First-principles data

| Formula | Symmetry | Method | Result |
|---|---|---|---|
| rhombohedral AlBiO₃ | R3c | the study of doping limits (r2SCAN+rVV10, against HSE06's band edges) | n-type doping limit below the conduction-band bottom 1.12 eV; p-type doping limit above the valence-band top 0.81 eV |
| sulvanite-type copper vanadium selenide | - | the study of doping limits (r2SCAN, against HSE06's band edges) | n-type doping limit below the conduction-band bottom 0.07 eV; p-type doping limit above the valence-band top -0.66 eV; higher doping limit 0.07 eV |
| TmPaO4 | P4/mmm | the study of doping limits (r2SCAN, against HSE06's band edges) | n-type doping limit below the conduction-band bottom -0.17 eV; p-type doping limit above the valence-band top 1.49 eV |
| Al₁₄Mg₃O₂₄ | Cm | the study of doping limits (r2SCAN, against HSE06's band edges) | n-type doping limit below the conduction-band bottom 1.40 eV; p-type doping limit above the valence-band top 2.47 eV |